1. surface step MoBr4* + Si* → MoBr3* + SiBr* on the Si-terminated Mo3Si(110) surface carrying 8.9 preadsorbed Si per nm², 1.35 nm² cell: optB88-vdW//rev-vdW-DF2 (remark: the same calculation in rev-vdW-DF2 missed its lab check on clean surfaces' barriers; only an estimate, as no saddle converged) energy of the transition state less that on the clean surface, both relative to the gas 1.61 eV
2. step Mo(acac)3* → Mo(CH3C(O)CC(CH3)O)(acac)2* + H* on the (110) face of molybdenum precovered by 24.0 B atoms per nm², 1.75 nm² cell, acac: acetylacetonate: RPBE//rev-vdW-DF2 (remark: the search may have missed a lower arrangement of the layer; the clean surface was searched harder than the layer; it binds differently on the clean surface) energy of the transition state less that on the clean surface, both relative to the gas 2.79 eV
3. reaction Si3H8* + F* → SiH3SiH2SiH2* + HF* on Si-terminated tetragonal WSi2(112) precovered with 14.5 F per nm², 1.24 nm² cell: RPBE//rev-vdW-DF2 (remark: the layer has a lower arrangement that the search missed; the surface itself rearranges; the layer rearranges into a lower form than its reference; may include a further rebuilding of the surface) energy of the transition state less that on the clean surface, both relative to the gas 1.99 eV
4. the reaction RuOF4* → RuOF3* + F* on Ru(0001) precovered with 23.6 B per nm², 1.02 nm² cell: rev-vdW-DF2 (remark: this method missed its lab check on clean surfaces' barriers; the layer has a lower arrangement that the search missed; the search may have missed a lower arrangement of the layer; it binds differently on the clean surface) energy of the transition state less that on the clean surface, both relative to the gas -0.07 eV
5. the reaction Si3H8* → SiH3SiH2SiH2* + H* on Si-terminated PtSi(011) (axes b < a < c) precovered with 15.8 Si per nm², 1.58 nm² cell: r2SCAN+rVV10//rev-vdW-DF2 (remark: the same calculation in rev-vdW-DF2 missed its lab check on clean surfaces' barriers; the search may have missed a lower arrangement of the layer; the clean surface was searched harder than the layer) energy of the transition state less that on the clean surface, both relative to the gas 0.51 eV
6. surface step Si2H6* + F* → SiH3SiH2* + HF* on Si-terminated C54-TiSi2(111) with 15.4 F per nm² already adsorbed, 1.36 nm² cell: r2SCAN+rVV10//rev-vdW-DF2 (remark: the same calculation in rev-vdW-DF2 missed its lab check on clean surfaces' barriers; the layer has a lower arrangement that the search missed; the surface itself rearranges; the layer rearranges into a lower form than its reference; may include a further rebuilding of the surface; it binds differently on the clean surface) energy of the transition state less that on the clean surface, both relative to the gas 0.44 eV
7. reaction Rh(C2H4)2(acac)* → Rh(CH3C(O)CHC(CH2)O)(C2H4)2* + H* on Rh(111) precovered with 6.4 CH3 per nm², 1.57 nm² cell, acac: acetylacetonate: optB88-vdW//rev-vdW-DF2 (remark: the same calculation in rev-vdW-DF2 missed its lab check on clean surfaces' barriers; the barrier may be too high, as the path starts above the reactants' lowest state; it binds differently on the clean surface) energy of the transition state less that on the clean surface, both relative to the gas 1.78 eV
8. reaction AlI3* → AlI2* + I* on Al-terminated γ-TiAl(110) precovered with 3.7 CH3CH(CH3)O per nm², 1.37 nm² cell: rev-vdW-DF2 (remark: this method missed its lab check on clean surfaces' barriers; the saddle has no imaginary mode on a rigid slab; the layer rearranges into a higher form than its reference, and a lower one may exist; the search may have missed a lower arrangement of the layer; the barrier may be too low, as DFT didn't follow the whole path; an earlier saddle may be higher; the clean surface's value is doubtful) energy of the transition state less that on the clean surface, both relative to the gas 1.76 eV
9. the reaction Al(CH3)2Cl* → Al(CH3)2* + Cl* on Al-terminated RuAl(100) precovered with 13.0 F per nm², 1.07 nm² cell: rev-vdW-DF2 (remark: this method missed its lab check on clean surfaces' barriers; the layer rearranges into a higher form than its reference, and a lower one may exist; it binds differently on the clean surface) energy of the transition state less that on the clean surface, both relative to the gas 0.13 eV
10. dissociation of adsorbed SiH2I2 into adsorbed SiH2I and adsorbed I on the Si-terminated (011) surface of MnP-type RhSi (b < a < c setting) precovered with 10.1 F per nm², 1.58 nm² cell: rev-vdW-DF2 (remark: this method missed its lab check on clean surfaces' barriers; the layer has a lower arrangement that the search missed; the barrier may be too high, as the path starts above the reactants' lowest state; the surface itself rearranges; counts from the reactant's rearranged layer; the top may be too high, as its layer is in a higher form than the reactant's; may include a further rebuilding of the surface; the clean surface's value is doubtful) energy of the transition state less that on the clean surface, both relative to the gas 2.08 eV
11. surface reaction IrF6_ads → IrF5_ads + F_ads on Ir(111) with 5.8 × 10¹⁴ cm⁻² of preadsorbed CO, 1.03 nm² cell: optB88-vdW//rev-vdW-DF2 (remark: the same calculation in rev-vdW-DF2 missed its lab check on clean surfaces' barriers; it binds differently on the clean surface) energy of the transition state less that on the clean surface, both relative to the gas -0.06 eV
12. reaction Al(CH3)2Cl* → Al(CH3)2* + Cl* on Al-terminated θ-CuAl2(001) precovered with 2.2 dmap per nm², 1.83 nm² cell, dmap: 1-dimethylamino-2-propoxide: optB88-vdW//rev-vdW-DF2 (remark: the same calculation in rev-vdW-DF2 missed its lab check on clean surfaces' barriers; the surface itself rearranges; getting through the layer probably has a higher barrier; it binds differently on the clean surface; the clean surface's cell may differ in width) energy of the transition state less that on the clean surface, both relative to the gas -0.17 eV